three-coordinated O vacancy next to Sn and Sr dopants in the HfO2 layer of a HfO2 (3 nm)/SiO2 (2.6 nm) stack was studied in HSE06, where its binding energy equals 2.71 eV.